Simulation summary

Q: What does r2SCAN give for monoclinic CuNd2O6Ru (P2_1/c, no. 14)?
A: The formation energy per atom is -2.37 eV atom⁻¹.

Q: What does r2SCAN give for monoclinic Pt2O3 (platinum sesquioxide) (Cm, no. 8)?
A: The formation energy per atom is -0.54 eV atom⁻¹.